Simulation summary

HSE06 gives Cu substituting for Pd in PdAgZn2 (space group Fm-3m) (1 in 8) a substitution energy of 1.25 eV.